Crystal	Symmetry	Functional	Density of states at the Fermi level [per eV per atom]
rhombohedral MgHfP2 (magnesium hafnium phosphide)	R-3m, #166	r2SCAN	0.13
orthorhombic Zr2CoB6 (zirconium cobalt boride)	Pbam, #55	r2SCAN	0.16
tetragonal intermetallic CaRhPdGa2	I-4m2, #119	r2SCAN	0.37
orthorhombic intermetallic LaZn10Al2	Fmmm, #69	r2SCAN	0.26
tetragonal intermetallic La2MgZn	P4/mmm, #123	r2SCAN	0.84
monoclinic MnPtAsO6	C2/c, #15	r²SCAN+U	0.043
rhombohedral SrMgPd4Sb2 (strontium magnesium palladium antimonide)	R-3m, #166	r2SCAN	0.39
tetragonal TiNb2B2 (titanium niobium boride)	P4/mbm, #127	r2SCAN	0.64
tetragonal intermetallic HfZrZnAl	I-4m2, #119	r2SCAN	0.72
monoclinic Mn2GaN (manganese gallium nitride)	C2/m, #12	r2SCAN	0.42
PrMnGe	P4/nmm	r2SCAN	0.061
tetragonal intermetallic BaMg6Al2	P4/mmm, #123	r2SCAN	0.37
La2TiPt3Ga4	P-4m2	r2SCAN	0.62
MgZrTi2C	P4/mmm	r2SCAN	0.34
cubic intermetallic TiFeRuIr	F-43m, #216	r2SCAN	0.22
FeCo4Ge	C2/m	r2SCAN	0.72